Calculated properties

Q: What does DFT-r2SCAN give for FeGa$_{2}$Sn (#2) (remark: the magnetic order is undecided)?
A: The magnetic moment per atom is 0.6 μB per atom.